Relaxed structures from a DFT study of interstitial N at the Lomer edge dislocation in Ge (Fd-3m)

They can include metastable forms and reference structures, such as a clean host or a free molecule. Learned potentials proposed many of the starting structures, and made any amorphous part.

The defect in the dipole's cell (Ge560N, charge +1), relaxed in r2SCAN:
561
Lattice="19.962 -20.1924 -2.0262 19.9653 20.1924 1.9898 0 0 16.0607" pbc="T T T"
Ge 33.555 -0.456 -0.072
Ge 20.068 -18.025 -0.02
Ge 22.167 -16.586 -0.024
Ge 18.2 -16.524 -0.021
Ge 20.503 -12.264 -0.023
Ge 24.505 -12.271 -0.027
Ge 16.6 -12.205 -0.018
Ge 12.661 -12.085 -0.015
Ge 10.644 -10.767 -0.01
Ge 14.67 -10.766 -0.017
Ge 18.572 -10.788 -0.02
Ge 22.507 -10.814 -0.026
Ge 26.567 -10.847 -0.029
Ge 8.636 -6.779 -0.007
Ge 12.634 -6.778 -0.014
Ge 16.514 -6.612 -0.019
Ge 20.387 -6.488 -0.026
Ge 24.411 -6.455 -0.033
Ge 28.524 -6.334 -0.048
Ge 32.632 -6.293 -0.025
Ge 10.635 -5.484 -0.009
Ge 6.769 -5.273 -0.007
Ge 14.504 -5.271 -0.012
Ge 18.35 -5.054 -0.02
Ge 22.324 -5.028 -0.024
Ge 26.371 -4.961 -0.027
Ge 34.806 -4.945 -0.023
Ge 30.538 -4.804 -0.018
Ge 9.393 -1.319 -0.01
Ge 11.884 -1.32 -0.007
Ge 5.643 -0.825 -0.004
Ge 15.637 -0.823 -0.017
Ge 1.622 -0.741 -0.002
Ge 19.671 -0.743 -0.021
Ge 23.717 -0.686 -0.025
Ge 37.525 -0.67 -0.038
Ge 27.818 -0.563 -0.017
Ge 19.706 -19.433 1.988
Ge 22.347 -15.153 1.985
Ge 18.379 -15.114 1.99
Ge 20.411 -13.686 1.986
Ge 24.431 -13.735 1.982
Ge 16.531 -13.574 1.99
Ge 10.638 -9.43 1.997
Ge 14.664 -9.425 1.99
Ge 18.567 -9.395 1.987
Ge 22.502 -9.364 1.982
Ge 26.564 -9.345 1.98
Ge 30.6 -9.328 1.979
Ge 8.622 -8.111 2.001
Ge 12.657 -8.109 1.995
Ge 16.593 -7.981 1.991
Ge 20.492 -7.913 1.984
Ge 24.497 -7.914 1.981
Ge 28.565 -7.828 1.98
Ge 10.635 -4.182 1.998
Ge 6.864 -3.911 2.001
Ge 14.406 -3.911 1.995
Ge 18.144 -3.639 1.986
Ge 22.105 -3.597 1.982
Ge 26.149 -3.505 1.98
Ge 34.986 -3.47 1.976
Ge 30.315 -3.271 1.978
Ge 8.864 -2.607 1.997
Ge 12.408 -2.608 2.001
Ge 5.193 -2.221 2.004
Ge 16.08 -2.219 1.993
Ge 20.02 -2.151 1.989
Ge 24.007 -2.111 1.985
Ge 37.17 -2.09 1.971
Ge 28.083 -2.013 1.982
N 31.415 -1.875 1.968
Ge 33.201 -1.75 1.974
Ge 8.279 1.97 2.001
Ge 13.006 1.969 1.996
Ge 4.118 2.114 2.004
Ge 17.174 2.11 1.992
Ge 21.2 2.155 1.988
Ge 25.16 2.216 1.985
Ge 36.11 2.258 1.973
Ge 28.861 2.585 1.975
Ge 32.401 2.605 1.98
Ge 10.641 3.242 1.998
Ge 6.31 3.498 2
Ge 14.978 3.494 1.996
Ge 19.095 3.597 1.994
Ge 23.089 3.636 1.991
Ge 26.855 3.892 1.983
Ge 34.401 3.914 1.975
Ge 30.624 4.175 1.978
Ge 8.621 7.831 1.998
Ge 12.666 7.832 1.997
Ge 16.743 7.921 1.995
Ge 20.752 7.916 1.992
Ge 24.654 7.976 1.986
Ge 28.59 8.105 1.982
Ge 10.641 9.342 1.998
Ge 14.677 9.35 1.996
Ge 18.744 9.37 1.995
Ge 22.681 9.395 1.989
Ge 26.583 9.422 1.986
Ge 24.723 13.579 1.986
Ge 16.814 13.747 1.996
Ge 20.846 13.704 1.993
Ge 22.888 15.134 1.99
Ge 18.908 15.169 1.995
Ge 20.065 -18.026 3.997
Ge 22.165 -16.586 3.993
Ge 18.207 -16.512 4.01
Ge 20.503 -12.263 3.995
Ge 24.505 -12.27 3.99
Ge 16.6 -12.204 3.998
Ge 12.661 -12.084 4
Ge 10.643 -10.767 4.005
Ge 14.669 -10.765 3.999
Ge 18.571 -10.787 3.996
Ge 22.507 -10.813 3.991
Ge 26.567 -10.846 3.99
Ge 8.636 -6.779 4.008
Ge 12.634 -6.778 4.002
Ge 16.514 -6.611 3.998
Ge 20.387 -6.487 3.992
Ge 24.411 -6.454 3.993
Ge 28.526 -6.333 4.007
Ge 32.633 -6.293 3.981
Ge 10.636 -5.484 4.006
Ge 6.769 -5.273 4.008
Ge 14.504 -5.271 4.003
Ge 18.35 -5.054 3.995
Ge 22.324 -5.028 3.991
Ge 26.373 -4.961 3.989
Ge 34.807 -4.945 3.975
Ge 30.54 -4.803 3.974
Ge 9.393 -1.319 4.005
Ge 11.884 -1.319 4.008
Ge 5.643 -0.825 4.012
Ge 15.638 -0.823 4
Ge 1.623 -0.741 4.014
Ge 19.672 -0.743 3.996
Ge 23.717 -0.686 3.993
Ge 37.526 -0.67 3.981
Ge 27.819 -0.562 3.98
Ge 33.554 -0.457 4.022
Ge 7.867 0.553 4.009
Ge 13.413 0.552 4.004
Ge 3.772 0.696 4.012
Ge 17.518 0.693 4.001
Ge 21.566 0.748 3.998
Ge 25.609 0.823 3.996
Ge 35.704 0.907 4.021
Ge 29.395 1.279 3.973
Ge 31.895 1.298 3.981
Ge 10.644 4.779 4.006
Ge 6.442 4.96 4.008
Ge 14.847 4.957 4.004
Ge 18.909 5.031 4.001
Ge 22.891 5.053 3.997
Ge 26.747 5.26 3.985
Ge 34.487 5.276 3.983
Ge 30.614 5.48 3.984
Ge 8.594 6.313 4.006
Ge 12.692 6.312 4.005
Ge 16.819 6.453 4.003
Ge 20.853 6.489 4
Ge 24.735 6.603 3.993
Ge 28.614 6.773 3.989
Ge 32.614 6.776 3.983
Ge 18.742 10.824 4.002
Ge 22.679 10.791 3.996
Ge 26.579 10.763 3.993
Ge 14.673 10.855 4.003
Ge 24.651 12.208 3.994
Ge 16.742 12.278 4.002
Ge 20.751 12.274 3.999
Ge 12.661 12.374 4.004
Ge 19.115 16.611 4
Ge 23.087 16.552 3.998
Ge 21.218 18.044 3.995
Ge 19.688 -19.437 6.002
Ge 22.346 -15.154 6.001
Ge 18.382 -15.107 6.014
Ge 20.414 -13.682 6.006
Ge 24.431 -13.735 5.998
Ge 16.529 -13.572 6.006
Ge 10.637 -9.429 6.012
Ge 14.663 -9.425 6.005
Ge 18.567 -9.394 6.003
Ge 22.503 -9.364 6
Ge 26.561 -9.352 6.006
Ge 30.603 -9.326 5.994
Ge 8.621 -8.111 6.016
Ge 12.656 -8.109 6.011
Ge 16.593 -7.981 6.007
Ge 20.493 -7.913 6.001
Ge 24.498 -7.917 6
Ge 28.56 -7.839 6.005
Ge 10.637 -4.182 6.013
Ge 6.863 -3.912 6.016
Ge 14.412 -3.911 6.01
Ge 18.162 -3.637 6.001
Ge 22.15 -3.592 5.997
Ge 26.267 -3.489 5.992
Ge 34.953 -3.484 5.985
Ge 30.617 -3.232 5.965
Ge 8.864 -2.607 6.012
Ge 12.411 -2.608 6.016
Ge 5.189 -2.222 6.019
Ge 16.09 -2.22 6.008
Ge 20.045 -2.151 6.005
Ge 24.071 -2.105 6
Ge 37.152 -2.096 5.981
Ge 28.244 -1.967 5.991
Ge 33.002 -1.938 5.966
Ge 8.278 1.969 6.017
Ge 13.006 1.969 6.011
Ge 4.117 2.114 6.021
Ge 17.174 2.11 6.008
Ge 21.199 2.155 6.004
Ge 25.156 2.22 5.999
Ge 36.117 2.276 6.018
Ge 28.85 2.587 5.972
Ge 32.394 2.611 5.981
Ge 10.641 3.242 6.014
Ge 6.309 3.498 6.016
Ge 14.977 3.494 6.012
Ge 19.094 3.598 6.01
Ge 23.085 3.639 6.007
Ge 26.849 3.898 5.993
Ge 34.395 3.919 5.993
Ge 30.615 4.177 5.991
Ge 8.621 7.832 6.015
Ge 12.666 7.832 6.012
Ge 16.743 7.921 6.011
Ge 20.752 7.916 6.007
Ge 24.655 7.975 6
Ge 28.59 8.104 5.996
Ge 10.641 9.342 6.013
Ge 14.677 9.35 6.011
Ge 18.744 9.37 6.009
Ge 22.682 9.395 6.003
Ge 26.583 9.422 6.001
Ge 24.723 13.579 6.002
Ge 16.814 13.747 6.009
Ge 20.847 13.703 6.007
Ge 22.888 15.134 6.003
Ge 18.909 15.168 6.002
Ge 20.055 -18.031 8.01
Ge 22.158 -16.59 8.006
Ge 18.181 -16.538 8.008
Ge 20.508 -12.256 8.009
Ge 24.504 -12.272 8.009
Ge 16.598 -12.202 8.013
Ge 12.657 -12.083 8.016
Ge 26.567 -10.85 8.01
Ge 10.641 -10.765 8.02
Ge 14.667 -10.764 8.014
Ge 18.571 -10.786 8.011
Ge 22.51 -10.811 8.008
Ge 8.638 -6.779 8.024
Ge 12.636 -6.777 8.017
Ge 16.519 -6.61 8.013
Ge 20.397 -6.485 8.006
Ge 24.431 -6.445 8.004
Ge 28.563 -6.298 7.998
Ge 32.659 -6.296 7.997
Ge 10.637 -5.484 8.021
Ge 6.77 -5.274 8.023
Ge 14.507 -5.271 8.019
Ge 18.358 -5.054 8.01
Ge 22.339 -5.026 8.006
Ge 26.403 -4.948 8.002
Ge 34.817 -4.945 7.994
Ge 30.615 -4.754 7.985
Ge 9.392 -1.319 8.02
Ge 11.885 -1.319 8.023
Ge 5.637 -0.826 8.027
Ge 15.641 -0.824 8.015
Ge 1.608 -0.744 8.028
Ge 19.678 -0.744 8.011
Ge 23.727 -0.688 8.007
Ge 37.498 -0.683 7.993
Ge 27.839 -0.551 7.999
Ge 33.397 -0.545 7.99
Ge 7.864 0.552 8.024
Ge 13.415 0.552 8.019
Ge 3.763 0.695 8.027
Ge 17.522 0.692 8.016
Ge 21.571 0.748 8.013
Ge 25.612 0.826 8.008
Ge 35.629 0.843 7.994
Ge 29.375 1.318 7.995
Ge 31.871 1.328 7.996
Ge 10.644 4.779 8.022
Ge 6.442 4.96 8.024
Ge 14.847 4.957 8.019
Ge 18.909 5.032 8.016
Ge 22.889 5.055 8.012
Ge 26.745 5.262 8
Ge 34.483 5.28 7.999
Ge 30.61 5.48 7.998
Ge 8.594 6.313 8.022
Ge 12.692 6.312 8.02
Ge 16.819 6.453 8.019
Ge 20.852 6.49 8.016
Ge 24.734 6.604 8.008
Ge 28.612 6.774 8.006
Ge 32.61 6.779 7.999
Ge 18.743 10.823 8.017
Ge 22.679 10.79 8.011
Ge 26.578 10.763 8.008
Ge 14.676 10.855 8.018
Ge 24.652 12.207 8.009
Ge 16.746 12.278 8.015
Ge 20.753 12.274 8.013
Ge 12.666 12.379 8.013
Ge 19.101 16.6 8.013
Ge 23.081 16.551 8.012
Ge 21.206 18.042 8.009
Ge 19.687 -19.437 10.017
Ge 22.343 -15.157 10.013
Ge 18.38 -15.109 10.005
Ge 20.412 -13.685 10.009
Ge 24.427 -13.741 10.011
Ge 16.528 -13.573 10.018
Ge 10.638 -9.429 10.028
Ge 14.665 -9.424 10.021
Ge 18.57 -9.393 10.018
Ge 22.51 -9.36 10.013
Ge 26.576 -9.337 10.011
Ge 30.609 -9.326 10.009
Ge 8.622 -8.111 10.032
Ge 12.657 -8.108 10.026
Ge 16.596 -7.98 10.021
Ge 20.497 -7.911 10.015
Ge 24.507 -7.91 10.012
Ge 28.586 -7.813 10.01
Ge 10.637 -4.181 10.029
Ge 6.862 -3.911 10.031
Ge 14.413 -3.91 10.025
Ge 18.165 -3.637 10.016
Ge 22.155 -3.592 10.013
Ge 26.275 -3.487 10.011
Ge 34.949 -3.486 10.006
Ge 30.615 -3.237 10.009
Ge 8.864 -2.607 10.027
Ge 12.411 -2.608 10.031
Ge 5.187 -2.222 10.034
Ge 16.091 -2.22 10.023
Ge 20.048 -2.151 10.019
Ge 24.076 -2.104 10.016
Ge 37.145 -2.1 10.002
Ge 28.248 -1.962 10.012
Ge 32.984 -1.952 10.006
Ge 8.276 1.969 10.031
Ge 13.007 1.968 10.026
Ge 4.112 2.112 10.034
Ge 17.175 2.11 10.022
Ge 21.2 2.154 10.019
Ge 25.159 2.22 10.015
Ge 36.073 2.234 10.002
Ge 28.844 2.602 10.006
Ge 32.392 2.61 10.01
Ge 10.64 3.241 10.028
Ge 6.307 3.496 10.03
Ge 14.978 3.494 10.027
Ge 19.095 3.598 10.025
Ge 23.086 3.639 10.022
Ge 26.842 3.906 10.013
Ge 34.392 3.918 10.005
Ge 30.615 4.181 10.009
Ge 8.623 7.832 10.03
Ge 12.667 7.832 10.028
Ge 16.744 7.921 10.026
Ge 20.752 7.916 10.023
Ge 24.655 7.974 10.017
Ge 28.588 8.105 10.012
Ge 10.644 9.344 10.027
Ge 14.678 9.35 10.026
Ge 18.745 9.37 10.025
Ge 22.682 9.394 10.019
Ge 26.582 9.422 10.017
Ge 24.725 13.578 10.017
Ge 16.823 13.745 10.024
Ge 20.851 13.701 10.022
Ge 22.889 15.133 10.019
Ge 18.913 15.165 10.02
Ge 20.063 -18.027 12.023
Ge 22.164 -16.588 12.02
Ge 18.206 -16.513 12.008
Ge 20.502 -12.265 12.02
Ge 24.503 -12.274 12.015
Ge 16.6 -12.205 12.027
Ge 12.66 -12.085 12.031
Ge 26.565 -10.852 12.012
Ge 10.643 -10.767 12.036
Ge 14.669 -10.766 12.028
Ge 18.571 -10.788 12.024
Ge 22.506 -10.816 12.017
Ge 8.638 -6.779 12.039
Ge 12.636 -6.777 12.032
Ge 16.519 -6.61 12.028
Ge 20.397 -6.485 12.021
Ge 24.431 -6.445 12.019
Ge 28.563 -6.298 12.023
Ge 32.659 -6.296 12.02
Ge 10.637 -5.484 12.037
Ge 6.77 -5.273 12.039
Ge 14.507 -5.271 12.034
Ge 18.357 -5.054 12.026
Ge 22.339 -5.026 12.022
Ge 26.403 -4.949 12.021
Ge 34.817 -4.945 12.018
Ge 30.614 -4.754 12.033
Ge 9.392 -1.319 12.035
Ge 11.884 -1.319 12.038
Ge 5.636 -0.825 12.042
Ge 15.641 -0.824 12.029
Ge 1.608 -0.744 12.044
Ge 19.678 -0.744 12.025
Ge 23.727 -0.688 12.022
Ge 37.498 -0.683 12.011
Ge 27.839 -0.552 12.024
Ge 33.397 -0.545 12.021
Ge 7.864 0.552 12.039
Ge 13.415 0.552 12.034
Ge 3.763 0.695 12.041
Ge 17.521 0.692 12.031
Ge 21.57 0.749 12.028
Ge 25.612 0.826 12.025
Ge 35.629 0.843 12.011
Ge 29.375 1.318 12.019
Ge 31.871 1.328 12.024
Ge 10.644 4.777 12.036
Ge 6.441 4.958 12.038
Ge 14.847 4.957 12.034
Ge 18.909 5.032 12.031
Ge 22.889 5.055 12.028
Ge 26.745 5.262 12.024
Ge 34.482 5.28 12.013
Ge 30.609 5.48 12.018
Ge 8.595 6.311 12.036
Ge 12.692 6.312 12.034
Ge 16.82 6.453 12.034
Ge 20.852 6.489 12.031
Ge 24.733 6.604 12.027
Ge 28.612 6.774 12.02
Ge 32.609 6.778 12.013
Ge 18.745 10.823 12.032
Ge 22.681 10.789 12.027
Ge 26.579 10.762 12.024
Ge 14.679 10.856 12.034
Ge 24.652 12.207 12.025
Ge 16.747 12.279 12.033
Ge 20.754 12.273 12.029
Ge 12.669 12.379 12.034
Ge 19.097 16.599 12.03
Ge 23.079 16.551 12.028
Ge 21.203 18.041 12.025
Ge 19.706 -19.434 14.032
Ge 22.346 -15.154 14.028
Ge 18.379 -15.114 14.03
Ge 20.411 -13.687 14.028
Ge 24.431 -13.736 14.025
Ge 16.531 -13.574 14.034
Ge 10.638 -9.43 14.042
Ge 14.664 -9.426 14.035
Ge 18.567 -9.396 14.032
Ge 22.501 -9.367 14.024
Ge 26.56 -9.354 14.015
Ge 30.602 -9.327 14.025
Ge 8.622 -8.111 14.047
Ge 12.657 -8.109 14.041
Ge 16.593 -7.981 14.036
Ge 20.492 -7.914 14.028
Ge 24.497 -7.919 14.022
Ge 28.559 -7.841 14.016
Ge 10.637 -4.181 14.044
Ge 6.863 -3.911 14.046
Ge 14.412 -3.911 14.04
Ge 18.162 -3.637 14.031
Ge 22.149 -3.592 14.028
Ge 26.267 -3.489 14.029
Ge 34.953 -3.484 14.028
Ge 8.864 -2.607 14.043
Ge 12.411 -2.608 14.046
Ge 5.188 -2.222 14.05
Ge 16.089 -2.22 14.038
Ge 20.045 -2.151 14.034
Ge 24.07 -2.105 14.031
Ge 37.151 -2.097 14.022
Ge 28.244 -1.968 14.033
Ge 33.002 -1.937 14.046
Ge 8.278 1.969 14.046
Ge 13.006 1.968 14.041
Ge 4.116 2.113 14.048
Ge 17.174 2.11 14.037
Ge 21.198 2.155 14.034
Ge 25.156 2.22 14.031
Ge 36.116 2.276 13.988
Ge 28.85 2.587 14.04
Ge 32.393 2.611 14.039
Ge 10.641 3.241 14.043
Ge 6.309 3.497 14.045
Ge 14.977 3.494 14.042
Ge 19.094 3.598 14.04
Ge 23.085 3.639 14.036
Ge 26.849 3.897 14.033
Ge 34.395 3.919 14.017
Ge 30.615 4.177 14.026
Ge 8.622 7.831 14.043
Ge 12.667 7.832 14.042
Ge 16.744 7.921 14.041
Ge 20.753 7.916 14.038
Ge 24.655 7.975 14.033
Ge 28.59 8.104 14.028
Ge 10.643 9.343 14.043
Ge 14.678 9.35 14.042
Ge 18.745 9.37 14.04
Ge 22.682 9.395 14.035
Ge 26.583 9.421 14.032
Ge 24.724 13.578 14.032
Ge 16.823 13.745 14.041
Ge 20.851 13.701 14.038
Ge 22.889 15.134 14.035
Ge 18.913 15.165 14.038
Ge 30.617 -3.232 14.053
Ge 13.413 0.552 16.049
Ge 17.518 0.693 16.045
Ge 21.565 0.748 16.042
Ge 25.608 0.823 16.036
Ge 35.704 0.908 15.984
Ge 29.395 1.278 16.04
Ge 31.894 1.298 16.039
Ge 14.847 4.957 16.049
Ge 18.909 5.031 16.046
Ge 22.89 5.053 16.043
Ge 26.747 5.26 16.038
Ge 34.487 5.275 16.028
Ge 30.614 5.48 16.033
Ge 12.692 6.312 16.05
Ge 16.82 6.453 16.049
Ge 20.853 6.489 16.046
Ge 24.735 6.603 16.042
Ge 28.614 6.772 16.037
Ge 32.614 6.776 16.029
Ge 18.743 10.823 16.047
Ge 22.679 10.791 16.042
Ge 26.579 10.763 16.039
Ge 14.675 10.855 16.049
Ge 24.652 12.207 16.04
Ge 16.745 12.278 16.049
Ge 20.752 12.274 16.045
Ge 19.1 16.6 16.047
Ge 23.081 16.551 16.043
Ge 21.206 18.042 16.042
Ge 7.867 0.553 16.054
Ge 3.772 0.696 16.056
Ge 10.644 4.778 16.05
Ge 6.442 4.96 16.053
Ge 8.594 6.312 16.051
Ge 12.665 12.379 16.056
